Nb2B3 (Cmcm) / LDA (remark: doubtful: it includes the strain energy of another functional's geometry) / formation energy per atom: -0.83 eV/atom
Mo3 Si2 W3 (R-3, #148), superlattice, 2/2 stacking / PET-OMat-S (machine-learned potential) / formation energy per atom: -0.19 eV/atom